- BaAuO4 (barium gold oxide) in #2: LDA+U effective mass of electrons 1.26 mₑ